Calculations on an O atom (bonded to 2 In and 1 Ga; 2.82 Å from the defect) at an O vacancy holding one H (charge +1; as H on metal; the missing O was bonded to 2 In, 1 Ga and 1 Zn; nearest metals Ga at 1.7 Å, In at 2.4 Å, Zn at 2.6 Å, In at 2.8 Å and Zn at 3.2 Å) in InGaZnO4 in the amorphous state with r2SCAN (remark: not checked against measurements; a learned potential made the glass; without the cell's charged background, about 0.2 eV higher per unit of positive charge; with the core hole its sign may differ) yield an O 1s BE shift (initial state only) vs. mean O BE of the defect-free film of -0.04 eV and an initial-state ΔBE(O 1s) vs. the same atom without the defect of 0.06 eV. Calculations on an In atom (bonded to 4 As at 2.61 to 2.62 Å; 8.4 Å into the In0.5Ga0.5As from the interface) in a stack of Al2O3 on In0.5Ga0.5As(001) with As termination with r2SCAN ΔSCF on HSE06 geometries (remark: atoms' shifts narrowly missed their lab check; one small model of the interface; the alloy is an ordered stand-in) yield an In 3d core-electron binding energy shift (ΔCEBE), with the In0.5Ga0.5As interior average set to zero of 0.00 eV. Calculations on a C atom (in CH3Al; bonded to 3 H and Al) of reacted AlHMe2 (split into CH4Al (on Ru) and CH3 (on Ru)) on clean (0001) surface of ruthenium (surface coverage 0.99 nm⁻²) with RPBE ΔSCF on r2SCAN+rVV10 geometries (remark: not checked against measurements; other products may be lower) yield a core-level C 1s binding-energy shift (relative to C bonded to 3 H and Al in gaseous AlHMe2, after adding the adsorbate-free surface's work function) of -1.33 eV. Calculations on a freestanding Ga2O3 membrane with (001) faces and 6 cation layers, taken from the β polymorph (C2/m) (indexed on a 12.2 × 3.0 × 5.8 Å cell, 2×1 cell, with 2 × (O replaced by 2 F) on each face per 37 Å² cell) with r2SCAN+rVV10 (remark: not checked against measurements) yield an out-of-plane distance between metal-ion layers 1 and 2, numbered from each free surface and averaged over the two of 2.716 Å, an out-of-plane distance between metal-ion layers 2 and 3, numbered from each free surface and averaged over the two of 2.933 Å and an out-of-plane distance between metal-ion layers 3 and 4, numbered from each free surface and averaged over the two of 2.712 Å.